HSE06 ΔSCF on r2SCAN+rVV10 geometries gives a C atom (in C4H8O; bonded to 3 H and C) of reacted butanal (inserted into a surface Si-O bond) on non-crystalline SiO$_{2}$ carrying 4.1 fluorine atoms per nm² of surface (coverage 0.69 per nm²) (remark: not checked against measurements; one small patch, and a learned potential made the glass; the surface is metastable, as it has a lower form; other products may be lower) a core-level C 1s binding-energy shift (relative to C bonded to 3 H and C in gaseous butanal) of -0.25 eV.

r2SCAN-D4//ωB97X-D3(BJ) gives the gas-phase dissociation Zr(SMe)4 → Zr(SMe)3 + SMe (remark: not checked against measurements) a bond dissociation energy D_0 of 3.57 eV.

HSE06 (relaxed in HSE06) gives N occupying the oxygen site in amorphous 5:1:3 In-Ga-Zn oxide (at an O site originally bonded to Zn at 2.10 Å, In at 2.10 Å, In at 2.12 Å, In at 2.33 Å) (remark: a learned potential made the glass; not checked against measurements, and a related check on crystals missed; one site in one model) a reaction energy E$_{r}$ for occupying the vacant O site from ½N$_{2}$ (charge state going from 0 to -1, electron chemical potential at the CBM, negative if downhill) of 0.80 eV and a reaction energy E$_{r}$ for occupying the vacant O site from ½N$_{2}$ (charge state going from +2 to -1, electron chemical potential at the CBM, negative if downhill) of 1.22 eV.

RPBE//rev-vdW-DF2 predicts that surface-bound Si$_{3}$H$_{8}$ on silicon-terminated Mo$_{3}$Si(110) (remark: the same calculation in rev-vdW-DF2 missed its lab check on binding energies) has a G$_{ads}$ (harmonic), 10 Pa, 200 °C of 0.50 eV, a G$_{ads}$ (harmonic), 10 Pa, 300 °C of 0.80 eV and a G$_{ads}$ (harmonic), 10 Pa, 400 °C of 1.11 eV.